[r2SCAN + spin-orbit coupling] Pd2MgCa2 [No. 71] (remark: not checked against measurements): ballistic conductance per unit area across the (001) plane = 0.427 ×10¹⁵ S/m², ballistic conductance per unit area across the (100) plane = 0.531 ×10¹⁵ S/m², ballistic conductance per unit area across the (010) plane = 0.527 ×10¹⁵ S/m², ballistic conductance per unit area across the (110) plane = 0.551 ×10¹⁵ S/m², ballistic conductance per unit area across the (101) plane = 0.545 ×10¹⁵ S/m², ballistic conductance per unit area across the (011) plane = 0.518 ×10¹⁵ S/m²
[LAK] In4NiLa [No. 63], relaxed using the r2SCAN functional, a the shortest axis and b the longest: ballistic conductance per unit area across the (001) plane = 0.410 ×10¹⁵ S/m², ballistic conductance per unit area across the (100) plane = 0.450 ×10¹⁵ S/m², ballistic conductance per unit area across the (010) plane = 0.287 ×10¹⁵ S/m², ballistic conductance per unit area across the (110) plane = 0.439 ×10¹⁵ S/m², ballistic conductance per unit area across the (101) plane = 0.431 ×10¹⁵ S/m², ballistic conductance per unit area across the (011) plane = 0.387 ×10¹⁵ S/m²
[r2SCAN meta-GGA] Ta3S2 [No. 39], after r2SCAN structural relaxation, unit cell with c < a < b (remark: its Fermi surface is small, so slight doping could change this greatly): ballistic conductance per unit area across the (111) plane = 0.0319 ×10¹⁵ S/m²
[TASK] Ir3Hf [No. 221] (remark: not checked against measurements): ballistic conductance per unit area across the (001) plane = 0.906 ×10¹⁵ S/m², ballistic conductance per unit area across the (110) plane = 0.877 ×10¹⁵ S/m², ballistic conductance per unit area across the (111) plane = 0.885 ×10¹⁵ S/m², direction-averaged specific Sharvin conductance = 0.890 ×10¹⁵ S/m²
[DFT (PBEsol)] RuLuGe [No. 62], structure optimized with r2SCAN, axes chosen so that c > a > b: ballistic conductance per unit area across the (111) plane = 0.559 ×10¹⁵ S/m²
[LAK] Ni4LuB [No. 191], at the r2SCAN equilibrium geometry: ballistic conductance per unit area across the (0001) plane = 0.660 ×10¹⁵ S/m², ballistic conductance per unit area across the (10-10) plane = 0.364 ×10¹⁵ S/m², ballistic conductance per unit area across the (11-20) plane = 0.368 ×10¹⁵ S/m², ballistic conductance per unit area across the (10-11) plane = 0.509 ×10¹⁵ S/m²
[HSE06 hybrid DFT] NiScB4 [No. 55], after r2SCAN structural relaxation, unit cell with c < a < b: ballistic conductance per unit area across the (111) plane = 0.494 ×10¹⁵ S/m²
[LAK] GaMgY [No. 189], at the r2SCAN equilibrium geometry: ballistic conductance per unit area across the (0001) plane = 0.111 ×10¹⁵ S/m², ballistic conductance per unit area across the (10-10) plane = 0.0541 ×10¹⁵ S/m², ballistic conductance per unit area across the (11-20) plane = 0.0525 ×10¹⁵ S/m², ballistic conductance per unit area across the (10-11) plane = 0.0988 ×10¹⁵ S/m²